First-principles data

Crystal, Symmetry, Case, experiment, Theory, Result
CdPuO4, Cmmm, -, -, r2SCAN, magnetic moment 0.00 μB/atom
MnNiAs, F-43m, -, -, r2SCAN, ΔH_f -0.41 eV atom⁻¹
MoIr2, Cmcm, -, -, "r2SCAN, from the Fermi surface", directionally averaged Drude plasma energy 4.70 eV
X2-lutetium orthosilicate, -, (11-1)-oriented surface, -, r2SCAN, specific surface energy 1.32 J m⁻²
ScIn2S4, R-3m, -, -, r2SCAN+rVV10, crystallographic density D_x 3.98 g/cm3; energy relative to competing phases 133 meV atom⁻¹; atomization energy per atom 4.25 eV atom⁻¹; total density of states (TDOS) at E_F 0.48 per eV per atom
AgCdGaSe3, I-42d, (106)-oriented surface, -, r2SCAN, specific surface energy 0.40 J m⁻²
quartz (silicon dioxide), P3221, -, "shear modulus = 45 GPa (quartz), Young's modulus = 75.8 GPa (quartz, single crystal, whisker, 2-10 micron)", r2SCAN, elastic shear modulus 44 GPa; modulus of elasticity 96 GPa
Ca24Ti3SnO32, Pm-3m, (110)-oriented surface, -, r2SCAN, specific surface energy 1.58 J m⁻²